Y2MgZn4Al3 (space group P-4m2); DFT (r2SCAN); incompressibility: 77 GPa
Sr2MgZrS5 (space group #36); DFT (r2SCAN); incompressibility: 39 GPa